{"compound": "orthorhombic GeSi5", "space_group": "Pmma", "system": "[010] axis strained by -2.4%, remaining dimensions unchanged", "method": "HSE06@PBE", "computed direct gap E_g,dir [eV]": 0.973}
{"compound": "O3-type sodium cobalt oxide", "method": "TASK", "computed direct gap E_g,dir [eV]": 1.881}